First-principles data

RPBE gives intergranular diffusion of Ti along the Σ5 (310)[001] symmetrical tilt boundary in fcc Ir (remark: the same calculation in r2SCAN missed its lab check) a segregation energy from its most stable site in bulk Ir (negative if bound) of -0.21 eV.